crystal	theory	remark	result
P63/mmc WS2(0001) covered by Fm-3m Au(111)	r2SCAN+rVV10 with HSE06 band edges	this method failed a lab check: a barrier's change between two metals on one substrate	n-type SBH 0.80 eV; p-type SBH 0.70 eV
P-3m1 Ge2Sb2Te5(0001) covered by I4/m Ti5Te4(110)	r2SCAN+rVV10 with HSE06 band edges	this method failed a lab check: a barrier's change between two metals on one substrate	n-type SBH -0.14 eV; p-type SBH 0.47 eV
ZrCu5/c-BN(001) stack	r2SCAN with HSE06 band edges	this method failed its lab check	n-type SBH 3.48 eV; p-type SBH 2.30 eV
TiOs/α-Ga2O3(0001) stack	r2SCAN with HSE06 band edges	this method failed its lab check	n-type SBH 0.04 eV; p-type SBH 4.58 eV
P63/mmc WS2(0001) covered by P-3m1 Ni2In3(0001)	r2SCAN+rVV10 with HSE06 band edges	this method failed a lab check: a barrier's change between two metals on one substrate	n-type SBH 0.43 eV; p-type SBH 1.07 eV
P63/mmc BaAgP(10-10) covered by Fm-3m YSb(100)	r2SCAN+rVV10 with HSE06 band edges	this method failed a lab check: a barrier's change between two metals on one substrate	n-type SBH 0.81 eV; p-type SBH -0.07 eV
CoSi on diamond(111)	r2SCAN with HSE06 band edges	this method failed its lab check	n-type SBH 4.79 eV; p-type SBH 0.51 eV
Sr on O-terminated diamond(110)	r2SCAN with HSE06 band edges	this method failed its lab check	n-type SBH 1.97 eV; p-type SBH 3.32 eV
Rh(111) on GeO2(100) (rutile structure)	r2SCAN+rVV10 with HSE06 band edges	-	n-type SBH 0.28 eV
film of Cr(110) on AlN(10−10)	r2SCAN+rVV10 with HSE06 band edges	-	n-type SBH 2.91 eV
Zr0.8Hf0.2O1.22N0.52/Ge interface	r2SCAN with hybrid band edges	a learned potential made the glass; this method failed its lab check	electron tunneling barrier 1.471 eV; hole tunneling barrier 1.901 eV
film of Pd(001) on LaAlO3(10−10)	r2SCAN+rVV10 with HSE06 band edges	-	n-type SBH 2.55 eV
P-3m1 PtTe2(0001) on P63/m AcBr3(10-10)	r2SCAN+rVV10 with HSE06 band edges	this method failed a lab check: a barrier's change between two metals on one substrate	n-type SBH 1.67 eV; p-type SBH 3.26 eV
Sb/CdS(0001) stack	r2SCAN with HSE06 band edges	this method failed a lab check: a barrier's change between two contacts on one III–V crystal; this method failed a lab check: a barrier's change between two nitrides or other such compounds on Si or Ge	n-type SBH -0.52 eV; p-type SBH 2.68 eV
Nb6C5 on GaN(000-1)	r2SCAN with HSE06 band edges	this method failed its lab check	n-type SBH 0.84 eV; p-type SBH 2.32 eV
P63/mmc ZrNi3(10-11) on I41/a CaMoO4(101)	r2SCAN+rVV10 with HSE06 band edges	this method failed a lab check: a barrier's change between two metals on one substrate	n-type SBH 0.46 eV; p-type SBH 4.36 eV